DFT results

TiV3N2 (#74)
functional: GFN1-xTB (tight binding)
remark: doubtful: the cell and its end members may not have kept one structure
energy of mixing from Ti2N and V2N in the P42/mnm structure: -273.4 meV/atom

Zr3NbBi, slab model of the (001) surface, ~11 Å thick, indexed on the ordered crystal's axes, outermost Bi replaced by Sn
functional: PBEsol
density of states within about 0.2 eV of the Fermi level: 1.479 states/eV per atom

CdS(11-20) surface (#160), 4.1 Å thick film
functional: HSE12s
electron affinity: 3.46 eV
experimental value: CdS (P63mc): electron affinity = 4.5 eV

Cs2LiPO4 (Cmc21), neutral Li vacancy, 32-atom cell, from the pure elements
functional: r2SCAN
formation energy: 4.95 eV

NiHfP2 (#129), Au(Ni), 1 in every 8 substituted
functional: r2SCAN
lattice constant a: 3.594 Å
lattice constant c: 8.955 Å
mean distance from the doped site to its 8 nearest neighbours: 2.514 Å
change in volume per atom: 2.231 %

NbPd6Zn (#123), Va(Zn) (q = 0), 32-site supercell
functional: HISS
density of states within about 0.4 eV of the Fermi level: 0.336 states/eV per atom

tetragonal GeP
functional: LDA
density of states within about 0.2 eV of the Fermi level: 0.209 states/eV per atom
mean Fermi velocity: 14.54 10⁵ m/s

ZrSn3SSe7 (#1), Te(Se) (site 1 of 7), 1 in every 14 substituted
functional: rVV10
substitution energy: 0.54 eV

PdAuSn (I4mm)
functional: r²SCAN+SOC
density of states within about 0.4 eV of the Fermi level: 0.354 states/eV per atom

α-CuInSe2, Sb(Se), 1 in every 16 substituted
functional: SG4
remark: doubtful: it includes the strain energy of another functional's geometry
substitution energy: 1.38 eV

Co4Pd2Ni (#160)
functional: MACE-MPA-0 (machine-learned potential)
formation energy: 0.09 eV per atom

Cs2Cu2Cd2SeS3 (#8)
functional: PBEsol
formation energy: -0.71 eV per atom

PdAu3In3Sn3(11-20) surface (#156), 4.4 Å thick film
functional: r2SCAN
surface energy: 0.72 J/m²

Fr2NbBr6 (Fm-3m), (110) surface, 15.2 Å film
functional: HSE06
work function: 4.39 eV

AgCu2(11-20) surface (#164), 4.0 Å thick film
functional: PBEsol
surface energy: 1.47 J/m²

AlB3N4 (#215), Ge(B), 1 in every 12 substituted
functional: SCAN
remark: doubtful: it includes the strain energy of another functional's geometry
substitution energy: 5.54 eV

KPtO6I (#149), N(O), 1 in every 18 substituted
functional: r²SCAN+D3(BJ)-ATM
net spin moment of the cell: 1 μB
largest spin moment on one atom: 0.642 μB

Rb2PdP2(100) surface (#63), 13.0 Å thick film
functional: MS0
electron affinity: 1.63 eV

Ta2W3S8Se2 (Cm), sheet, 1 layer
functional: BEEF-vdW
calculated band gap: 0.24 eV

W3Au (#223)
functional: r2SCAN
lattice constant a: 5.043 Å
density: 19.38 g/cm³
mean distance to the nearest neighbour: 2.596 Å
mean distance from W to its 14 nearest neighbours: 2.930 Å

NiSn4 (#68)
functional: PET-OMat-S (machine-learned potential)
formation energy: -0.11 eV per atom

CaPd4Sn2(101) surface (#140), 5.8 Å thick film
functional: r2SCAN
work function: 4.14 eV

CdHg4S2Se3(100) surface (#119), 4.3 Å thick film
functional: r2SCAN
mean distance to the nearest neighbour: 2.536 Å
distance between the film's outermost nuclei: 2.831 Å
shortest distance between two atoms: 2.471 Å

Ti3Se4(110) surface (#12), 13.3 Å thick film
functional: r2SCAN
work function: 4.54 eV

ScFe4Si2(001) surface (#136), 7.4 Å thick film
functional: HSE06
remark: doubtful: it includes the strain energy of another functional's geometry
surface energy: 1.69 J/m²

HgBi2 (P-3m1), (10-10) surface, 15.6 Å film
functional: rVV10
remark: doubtful: it includes the strain energy of another functional's geometry
surface energy: 0.64 J/m²

Sr2MgPoO6 (C2/m), neutral Po-on-Sr antisite, 30-atom cell
functional: HSE06
calculated gap between filled and empty levels: 1.490 eV

NbW4Mo (#35)
functional: PBEsol
volume: 15.9 Å³ per atom

Sc6Se5S(010) surface (#12), 11.4 Å thick film
functional: SevenNet-l3i5 (machine-learned potential)
surface energy: 0.65 J/m²

La2WN4(001) surface (#70), 13.1 Å thick film
functional: BEEF-vdW
remark: doubtful: it includes the strain energy of another functional's geometry
surface energy: 0.99 J/m²

MoWB (P4/mbm)
functional: r²SCAN+SOC
remark: doubtful: it includes the strain energy of another functional's geometry
formation energy: -0.30 eV per atom

TaV2SnS8 (P2/m)
functional: BEEF-vdW
formation energy: -0.77 eV per atom